Computed values

calcium hexafluoroplumbate in R3̄, No. 148 by HSE12s → calculated VBM–CBM gap 6.34 eV
SnWS₂Se₂ in P6̄m2, No. 187 by LDA → min. optical phonon freq. at Γ (imag. as negative) 39.10 1/cm
BaAu2SiTe3Se in Cm by PBEsol (remark: without LO-TO splitting) → highest Γ-point phonon frequency 376 1/cm
nickel germanide in I4₁/amd, No. 141 by PBEsol → average DOS within approximately ±0.2 eV of the Fermi level 0.712 states/eV per atom, mean Fermi velocity ⟨v_F⟩ 3.752 10⁵ m/s, Drude plasma energy ħω_p averaged over directions 5.566 eV, ω_p (basal plane) 5.934 eV, free-carrier plasma energy in the c direction 4.744 eV, orientationally averaged ρλ figure of merit 7.723 10⁻¹⁶ Ω m²